When the Ni_{Si} defect in Si (-2 charge state, spin-1, near-C_3v symmetry) is calculated with DD-PBE0 on HSE06 geometries, the N↑ − N↓ summed over all Ni atoms is 0.81 electrons and the N↑ − N↓ summed over all Si atoms is 1.19 electrons.